First-principles data

Co4Pt3Pd in Pmmm, Al substituting for Pt (site 3 of 3), 8.33% Al by DFT (PBEsol) => electronic density of states near the Fermi level (within about 0.4 eV) 1.203 states/eV per atom, spin polarization ratio near the Fermi energy -60.81 %, net μ_spin per cell 33.52 μ_B, max. atomic spin moment m_s 1.800 μ_B